1. Ti₂MnGaSi₃ (Cmcm): DFT (PBE) V/N 14.4 Å3/atom